First-principles data

We ran SevenNet-l3i5 (machine-learned potential) on NbW (No. 38) and found that its mean atomic volume is 17.1 Å^3/atom.
We ran DFT (r2SCAN) on the (010) surface of Cd3Zn2SeTe4 (Imm2) (8.8 Å film) and found that its γ<sub>surf</sub> is 0.29 J/m2.
We ran r2SCAN-L on a neutral missing Sc atom (v<sub>Sc</sub>) (site 1 of 4) in ordered Sc<sub>3.5</sub>Ga<sub>1.5</sub>N (No. 65) (pure-element reservoirs, 24-atom supercell) (remark: doubtful: it includes the strain energy of another functional's geometry) and found that its E<sub>form</sub> is 2.37 eV.
We ran DFT (PBEsol) on the CoPt<sub>2</sub>(001) surface (No. 141) (22.9-Å-thick slab) and found that its γ<sub>surf</sub> is 2.79 J/m2.
When a neutral missing Pt atom (v<sub>Pt</sub>) in MgPt<sub>4</sub>PdSb (No. 123) (28 atoms per supercell) is calculated with DFT (PBEsol), the mean density of states in a window of roughly ±0.4 eV centred on E<sub>F</sub> is 0.451 states/eV per atom.
When Mg<sub>3</sub>Y<sub>3</sub>AuCu<sub>2</sub> (No. 189) is calculated with DFT (PBEsol), the single-crystal elastic constant C33 is 81.59 GPa, the single-crystal elastic constant C44 is 37.89 GPa, the ν<sub>VRH</sub> is 0.350, the polycrystalline longitudinal sound velocity is 4.137 km s⁻¹, the polycrystalline transverse sound velocity is 1.988 km s⁻¹ and the Debye temperature from elastic constants is 240.4 K.
When VNi<sub>6</sub>Ge<sub>6</sub> (No. 191) is calculated with PET-OMat-S (machine-learned potential) (remark: without LO-TO splitting), the highest optical phonon frequency at Γ is 352 1/cm.
When a neutral Sc interstitial in Sc3IrO7 (C2221) (44-atom cell, from the pure elements) is calculated with DFT (r2SCAN) (remark: not the ground state), the E<sub>form</sub> is -5.78 eV.
When the (110) surface of In2SbBi (I-42d) (7.0 Å film) is calculated with SCAN, the ionization energy is 4.50 eV.
We ran DFT (r2SCAN) on a neutral missing La atom (v<sub>La</sub>) (8-fold site) in La<sub>3</sub>Ir<sub>3</sub>Ga<sub>2</sub> (No. 11) (32 atoms per supercell) and found that its mean density of states in a window of roughly ±0.4 eV centred on E<sub>F</sub> is 0.598 states/eV per atom.
When Ru at the Nb position (Ru<sub>Nb</sub>) in WC-type NbN (1 out of 18) is calculated with DFT (PBEsol), the mean density of states in a window of roughly ±0.4 eV centred on E<sub>F</sub> is 0.183 states/eV per atom.
We ran PET-MAD-S 1.6 (machine-learned potential) on Ba<sub>2</sub>PbF<sub>6</sub> (No. 71) and found that its heat of formation is -3.68 eV atom⁻¹.
When CsFeF<sub>4</sub> (No. 129) is calculated with WC (remark: not the ground state), the maximum spin magnetic moment on a single atom is 4.191 μ_B.
When ordered LaYAl<sub>0.5</sub>Ga<sub>1.5</sub> (No. 115) is calculated with DFT (r2SCAN), the heat of formation is -0.59 eV atom⁻¹.
We ran PET-OMat-S (machine-learned potential) on NbSnS<sub>3</sub>Se (No. 46) and found that its maximum zone-centre phonon frequency ω<sub>max</sub> of the modelled cell is 363.1 1/cm.
We ran DFT (r2SCAN) on a neutral missing Ca atom (v<sub>Ca</sub>) in Ca<sub>2</sub>Pd<sub>3</sub>Si (No. 166) (pure-element reservoirs, 24-atom supercell) and found that its E<sub>form</sub> is 1.30 eV.
When the LuAu<sub>4</sub>(100) surface (No. 87) (9.9-Å-thick slab) is calculated with BLYP (remark: doubtful: it includes the strain energy of another functional's geometry), the γ<sub>surf</sub> is 1.10 J/m2.
When Li at the Mg position (Li<sub>Mg</sub>) (site 2 of 3) in Mg<sub>5</sub>RhCu<sub>4</sub> (No. 123) (1 out of 20) is calculated with SevenNet-l3i5 (machine-learned potential), the substitutional energy is 0.19 eV.
When the Sc<sub>3</sub>As<sub>2</sub>S(001) surface (No. 71) (11.3-Å-thick slab) is calculated with AM05, the work function φ is 3.80 eV.
We ran DFT (PBEsol) on As substituting for N (site 4 of 8) in Y3Sc5N8 (Cm) (1 in 16) and found that its mean density of states in a window of roughly ±0.4 eV centred on E<sub>F</sub> is 0.072 states/eV per atom.
We ran HLE16 on BaSrLaFeO6 (F-43m) (remark: not the ground state) and found that its maximum spin magnetic moment on a single atom is 2.977 μ_B.
When the Ta<sub>5</sub>Fe(110) surface (No. 123) (9.0-Å-thick slab) is calculated with HISS, the calculated energy band gap is 0.00 eV.
We ran RS-DDH on neutral interstitial H (H<sub>i</sub>) in Rb<sub>2</sub>MnF<sub>5</sub> (No. 123) (32 atoms per supercell) and found that its calculated energy gap between occupied and unoccupied states is 1.026 eV, its total magnetic moment per cell is 1 μ_B and its maximum spin magnetic moment on a single atom is 4.226 μ_B.
We ran MS1 on W<sub>3</sub>Ta<sub>3</sub>Al<sub>2</sub> (No. 25) and found that its heat of formation is -0.11 eV atom⁻¹.
We ran WC on S at the Te position (S<sub>Te</sub>) (site 1 of 3) in a sheet of ordered W<sub>0.5</sub>Mo<sub>0.5</sub>Se<sub>0.5</sub>Te<sub>1.5</sub> (1 out of 18) (remark: doubtful: it includes the strain energy of another functional's geometry) and found that its substitutional energy is -1.16 eV.
When the Ba<sub>2</sub>GeO<sub>2</sub>Te<sub>2</sub>(010) surface (No. 11) (12.8-Å-thick slab) is calculated with hybrid DFT (HSE06), the calculated energy band gap is 2.15 eV.
When the Co<sub>4</sub>CuGa<sub>5</sub>(110) surface (No. 123) (4.0-Å-thick slab) is calculated with DFT (PBEsol), the work function φ is 4.77 eV.
We ran HISS on Pd substituting for Ru (next to 3 Ga, 5 Nb and 6 Ru) in Nb3Ru4Ga (R-3m) (25% Pd) and found that its mean density of states in a window of roughly ±0.4 eV centred on E<sub>F</sub> is 0.370 states/eV per atom.
We ran DFT-LDA on a neutral missing Mo atom (v<sub>Mo</sub>) in MoTiTe<sub>4</sub> (No. 187) (pure-element reservoirs, 24-atom supercell) (remark: doubtful: it includes the strain energy of another functional's geometry) and found that its E<sub>form</sub> is 2.99 eV.
When ZnCdSn2S2Cl4 (C2/m) is calculated with DFT (r2SCAN) (remark: doubtful: it includes the strain energy of another functional's geometry), the heat of formation is -1.00 eV atom⁻¹.
We ran DFT (r2SCAN) on the ordered Mg<sub>0.2</sub>Zn<sub>0.8</sub>Pt(101) surface (No. 123) (8.5-Å-thick slab) and found that its mean density of states in a window of roughly ±0.2 eV centred on E<sub>F</sub> is 0.287 states/eV per atom.
When In<sub>4</sub>Al<sub>3</sub>As<sub>7</sub> (No. 44) is calculated with hybrid DFT (HSE06), the calculated largest energy gap near the Fermi level is 1.061 eV and the calculated energy gap between occupied and unoccupied states is 1.061 eV.